Ni3CuAl3 in R3m by EAM (force field) (remark: doubtful: it relaxed to a cell whose proportions differ from the given one's by over 8%) => incompressibility 68 GPa
SrPd4Si4 in I4/m by PET-OMat-S (machine-learned potential) => incompressibility 104 GPa
Hf2ZrPt3Al3 in Amm2 by PET-MAD-S 1.6 (machine-learned potential) (remark: doubtful: it relaxed to a cell whose proportions differ from the given one's by over 8%) => incompressibility 159 GPa
Hf5ZrC3O2 in P1 by DFT (r2SCAN) => incompressibility 206 GPa
Hf₂CuGe₂ in No. 12 by DFT-PBEsol => incompressibility 151 GPa
HfAuCuZn in No. 216 by PET-OMat-S (machine-learned potential) => incompressibility 132 GPa
ordered BeSn₀.₅Si₀.₅Sb₂ in No. 82 by PET-MAD-S 1.6 (machine-learned potential) => incompressibility 56 GPa
Y₃Mn₂Ge₇ in No. 65 by MACE-MPA-0 (machine-learned potential) => incompressibility 89 GPa
YPdAuZn₅ in No. 12 by PET-MAD-S 1.6 (machine-learned potential) => incompressibility 85 GPa
Ca2NiO4 in Fd-3m by DFT-PBEsol => incompressibility 119 GPa
TaRh₂Ga in No. 123 by PET-OMat-S (machine-learned potential) => incompressibility 209 GPa
Sc₄Au₂CuGa in No. 166 by PET-OMat-S (machine-learned potential) => incompressibility 92 GPa
Mg₅VRh₆ in No. 65 by PET-MAD-S 1.6 (machine-learned potential) => incompressibility 129 GPa
RuPtNi₂ in No. 119 by DFT-PBEsol => incompressibility 279 GPa
GaVO₄ in No. 30 by SevenNet-0+D3(BJ) (machine-learned potential) => incompressibility 168 GPa
Cr2GaN in R3m by DFT-PBEsol => incompressibility 194 GPa